First-principles data

Crystal  Symmetry  Method  Remark  Magnetic moment [μB/atom]
monoclinic SnNi5  C2/m, monoclinic  DFT (r2SCAN)  the magnetic order is undecided  0.29
Pt2PbBi  P-6m2  r2SCAN+rVV10  -  0.00
tetragonal Cd2ThSiP4  I-42m, tetragonal  DFT (r2SCAN)  -  0.00
monoclinic La13K11N2S23  Pm, monoclinic  DFT (r2SCAN)  -  0.00
monoclinic PdAg2RbCsTe3  P2_1/m, monoclinic  r2SCAN+rVV10  -  0.00
monoclinic NiCaP2O7  P2_1/c, monoclinic  r2SCAN+U  the magnetic order is undecided  0.09
trigonal ZrHfCS  P-3m1, trigonal  DFT (r2SCAN)  -  0.00
tetragonal Sn3In8Zn4MoP16  P-4m2, tetragonal  DFT (r2SCAN)  the magnetic order is undecided  0.06